PET-MAD-S 1.6 (machine-learned potential) predicts that Sc6In2N (Fm-3m) has an energy of formation of -0.86 eV per atom.

r²SCAN gives ZnBe<sub>3</sub>TeS<sub>3</sub> (R3m) an energy of formation of -0.91 eV per atom.

LDA predicts that PtIrBaS<sub>6</sub> (P312) (remark: doubtful: it includes the strain energy of another functional's geometry) has an energy of formation of -0.71 eV per atom.

r²SCAN gives KNaCu2Te2 (P-3m1) an energy of formation of -0.65 eV per atom.

HSE06 predicts that AgAuGe<sub>4</sub>P<sub>4</sub> (P2/c) (remark: doubtful: it includes the strain energy of another functional's geometry) has an energy of formation of 0.22 eV per atom.

HSE06 predicts that CaMgAu4In2 (R-3m) (remark: doubtful: it includes the strain energy of another functional's geometry) has an energy of formation of -0.49 eV per atom.

GGA-PBEsol predicts that CuHfSc<sub>2</sub> (P4/mmm) has an energy of formation of -0.10 eV per atom.

GGA-PBEsol gives Hg<sub>4</sub>CdZn<sub>4</sub>MgSe<sub>4</sub>Te<sub>6</sub> (P1) an energy of formation of -0.37 eV per atom.

HSE06 gives Mo<sub>6</sub>W<sub>5</sub>Ta (Immm) (remark: doubtful: it includes the strain energy of another functional's geometry) an energy of formation of -0.07 eV per atom.

MACE-MPA-0 (machine-learned potential) predicts that ScCr2Ga4 (I4/mmm) has an energy of formation of -0.24 eV per atom.

GGA-PBEsol predicts that AlRhRuSi (F-43m) has an energy of formation of -0.84 eV per atom.

r2SCAN+D3(BJ) predicts that SnTiHfSe<sub>5</sub>S (Cm) has an energy of formation of -1.11 eV per atom.

HSE06 predicts that BaS<sub>2</sub>O (Aea2) has an energy of formation of -1.17 eV per atom.

r2SCAN-L gives Pt<sub>8</sub>Mo<sub>2</sub>VNb (Fmmm) an energy of formation of -0.48 eV per atom.

LDA predicts that Pt<sub>7</sub>Ti (I4/mmm) (remark: doubtful: it includes the strain energy of another functional's geometry) has an energy of formation of -0.48 eV per atom.

r²SCAN predicts that BFO (R-3c) has an energy of formation of -1.38 eV per atom.

PET-OMat-S (machine-learned potential) predicts that a sheet of Hf2TaS3Te3 (Cm) (1 layer) (remark: doubtful: it includes the strain energy of another functional's geometry) has an energy of formation of -1.02 eV per atom.

HSE06 predicts that In2Se (P-3m1) (remark: doubtful: it includes the strain energy of another functional's geometry) has an energy of formation of -0.33 eV per atom.

GGA-PBEsol predicts that Sr<sub>4</sub>Ba<sub>4</sub>Si<sub>3</sub>Ge (P-43m) has an energy of formation of -0.35 eV per atom.

GGA-PBEsol predicts that In<sub>2</sub>Ag<sub>2</sub>SSe<sub>3</sub> (C2) has an energy of formation of -0.39 eV per atom.

PET-OMat-S (machine-learned potential) predicts that PdRuZr<sub>2</sub> (P4/mmm) has an energy of formation of -0.61 eV per atom.

SCAN predicts that SnAlBa<sub>2</sub>As (P2<sub>1</sub>/m) (remark: doubtful: it includes the strain energy of another functional's geometry) has an energy of formation of -0.87 eV per atom.

HSE06 predicts that calcium peroxide (C2/c) has an energy of formation of -1.98 eV per atom. Experimentally, CaO2 (C11, I4/mmm) has a formation enthalpy of -652.7 kJ/mol, or -2.255 eV/atom (298.15 K).

r²SCAN gives AgF<sub>2</sub>H (R-3m) an energy of formation of -1.41 eV per atom.